Simulation summary

Calculations on LaRh2P2 (P4/nmm) with vdW-DF3-opt2 yield an average DOS within approximately ±0.2 eV of the Fermi level of 0.585 states/eV per atom.

With r2SCAN+SOC, we obtain for TaN(110) surface (I41md) (5.1 Å thick film) (remark: doubtful: it includes the strain energy of another functional's geometry) a γ_surf of 3.17 J/m^2.

With vdW-DF-C09, we obtain for substitutional Al on the Cr site in BaCrS2 (P4/nmm) (site fraction 1/8) (remark: doubtful: it includes the strain energy of another functional's geometry) a substitution energy of -0.88 eV.

Calculations on a neutral missing Ti atom (site 2 of 3) in MgTi5 (P-6m2) (24 atoms/cell) with r2SCAN+rVV10 yield an average DOS within approximately ±0.4 eV of the Fermi level of 1.125 states/eV per atom.

With r2SCAN+SOC, we obtain for neutral antisite Zr on the Hf sublattice in HfZrCS (R3m) (28-atom cell, chemical potentials of the pure elements) (remark: doubtful: it includes the strain energy of another functional's geometry) a defect formation energy of -0.07 eV.

Calculations on Lu2SiGeO7 (Cm) with DFT (PBEsol) yield an isotropic shear modulus μ (Hill approximation) of 56.68 GPa, a modulus of elasticity (Hill average) of 150.1 GPa, a maximum zone-centre vibrational frequency of the computational cell of 1030 cm^-1, an energy relative to the composition-weighted average of Lu2Si2O7 and Lu2Ge2O7 in their C2/m forms of 5.603 meV/atom, an isotropic Poisson ratio (VRH) of 0.324 and a v_L (polycrystal) of 5.788 km s⁻¹.

Calculations on ScPdIn2 (C2/m) with hybrid DFT (HSE06) yield a calculated bandgap of 0.00 eV.

Calculations on the (110) surface of Pt3Au (Pmmm) (9.1 Å film) with AM05 yield an average DOS within approximately ±0.2 eV of the Fermi level of 1.518 states/eV per atom.